{"compound": "NaTiFeBiO6", "space_group": "R3", "method": "DFT-r2SCAN", "remark": "doubtful: the cell and its end members may not have kept one structure", "energy of mixing from NaFe2BiO6 and NaTi2BiO6 in the R3 structure [meV/atom]": 44.09}